Computed values

With rSCAN, we obtain for rock-salt LaS [Fm-3m, no. 225] (at 4.5 GPa) an average DOS within approximately ±0.2 eV of the Fermi level of 0.442 states/eV per atom and a mean Fermi speed of 8.928 10⁵ m/s.
With WC, we obtain for AlCoTa [Cmmm, no. 65] an average DOS within approximately ±0.2 eV of the Fermi level of 0.783 states/eV per atom.